Within r2SCAN meta-GGA, the Ti-Co compound TiCo7 (space group Fm-3m) (remark: doubtful) is found to have a lattice constant a of 7.128 Å.
A neutral Sc vacancy (site 1 of 2) in scandium iron carbide Sc3FeC3 (space group Cmcm) (supercell size: 28 atoms) was studied in DFT (PBEsol) (remark: doubtful: the cells may be in different spin or electronic states, so their differences needn't come from the stated change), where its spin polarisation near the Fermi level equals 0.83 %, its net spin moment of the cell equals 0.866 μB and its largest spin moment on one atom equals 0.548 μB.